DFT results

compound	symmetry	functional	remark	result
double perovskite Ba2ErTaO6	-	HSE	doubtful: the run may have ended in a false, metastable or unconverged electronic or spin state	density of states within about 0.2 eV of the Fermi level 0.812 states/eV per atom; spin polarisation near the Fermi level -100 %
ZrV4W	F-43m	HISS	-	density of states within about 0.2 eV of the Fermi level 0.939 states/eV per atom